Formula & Space group & Method & Remark & Highest Γ-point phonon frequency [cm⁻¹] \\
\hline
Sc$_{3}$Nb$_{3}$Rh$_{4}$In$_{6}$ & Amm2, No. 38 & MACE-MPA-0 (machine-learned potential) & without LO-TO splitting & 203 \\